Simulation summary

Crystal  Theory  P-H bond length in the transition state (breaking bond) [Å]  Magnitude of the imaginary frequency at the transition state in the rigid-slab approximation [1/cm]  q_ads(TS), net Bader charge [e]  ZPE(TS) − ZPE(reactant state) [eV]
PH* dissociation to H* and P* on the Al/Ru-terminated RuAl(110) surface  rev-vdW-DF2  2.03  828  -0.72  -0.07